First-principles data

- Ba2MgCdAu4Zn4 (space group C2/m), on the lattice of Ba2MgInAu4Zn4: HISS density of states within about 0.4 eV of the Fermi level 0.380 states/eV per atom
- wurtzite InN, +4.5% shear, axes [1-100] and [0001]: HSE12s calculated smallest direct gap 0.729 eV; vs measured: unstrained InN (P63mc): band gap = 0.7 eV (approximate)
- IrPt2Fe (space group Pmmm, orthorhombic): DFT-HSE06 (remark: not the ground state; doubtful) lowest optical phonon at the zone centre (negative if imaginary) 89.52 cm⁻¹
- Rb3CdH5 (space group I4/mcm), +2.4% biaxial strain in the (001) plane, other dimensions held: DFT-r2SCAN lowest optical phonon at the zone centre (negative if imaginary) 28.49 cm⁻¹, mean electronic relative permittivity 2.847, long-wavelength refractive index (mean over directions) 1.687, birefringence (extraordinary less ordinary index) 0.022
- coesite (SiO2), under biaxial strain of +0.5% in the (010) plane: DFT-PBEsol static permittivity 5.3; vs measured: unstrained SiO2 (amorphous): static permittivity = 3.78 (298 K)
- In3GaP3As (space group Amm2), +2% biaxial strain in the (001) plane: DFT-PBEsol volume 25.1 Å³/atom
- In2SbSe (space group P4/mmm, tetragonal): WC volume 25.9 Å³/atom
- LaIrCu (space group Imma, orthorhombic): MS-B86bl (remark: doubtful: it includes the strain energy of another functional's geometry) energy of formation -0.44 eV/atom